| crystal | system | theory | remark | result |
|---|---|---|---|---|
| Cl-covered Si(001)-2×1, strained by −3.0% in its plane | reaction GeH4(g) + Cl* → H* + GeH3Cl(g) (exchange with a surface group; the two bonds swap partners) at a surface Si atom, 2.22 nm² cell | ωB97M-V//r²SCAN+rVV10 with a CCSD(T) cluster correction | not checked against measurements | Ea from the adsorbed state 1.92 eV; ETS relative to separated reactants 1.76 eV; reverse reaction barrier relative to the adsorbed product state 1.43 eV |
| OH-terminated amorphous SiO2 (4.1 OH nm⁻²) | reaction O-H* + Ru(acac)3 → O-Ru(acac)2* + Hacac (Ru(acac)3 = tris(acetylacetonato)ruthenium) at a full inhibitor layer of acetic acid (bound by AcOH + OH* → C2H3O2* + H2O; 3.4 per nm²), simulation cell cross-section 1.45 nm² | optB88-vdW//r²SCAN+rVV10 | not checked against measurements; an unconfirmed saddle; crowded by its periodic images; one patch of a glass that a learned potential made; the slab has a lower form | activation barrier relative to the adsorbed state 2.47 eV |